cubic GaSb, substitutional beryllium impurity at the gallium site, charge -1, atom: Sb with 1 Be at 2.48 Å and 3 Ga at 2.65 Å, 2.5 Å from the defect
functional: r2SCAN ΔSCF
remark: such values missed their lab check, which had only other elements; one k-point can split like atoms by about 0.3 eV
core-level Sb 3d binding-energy shift (relative to the perfect crystal): -0.36 eV
initial-state part of the Sb 3d shift (relative to the perfect crystal): -0.39 eV
final-state (screening) part of the Sb 3d shift (relative to the perfect crystal): 0.03 eV